Computed values

1. W on Si's site near the interface of SiO2 on Si3N4, 1.2 Å into the amorphous SiO2 from interface 2, at a site bonded to 1 N + 3 O: HISS (remark: one site in one model; a metastable level in HSE06; includes a wider rearrangement of the stack; not converged with the cell's size; the same calculation in HSE06 missed its lab check) -1/-2 trap level above the valence band edge of amorphous Si3N4 4.23 eV